Computed values

Within r2SCAN+rVV10, TlAuBr2Cl2 (C2/c) is found to have a net magnetic moment μ of 0.00 μB per atom.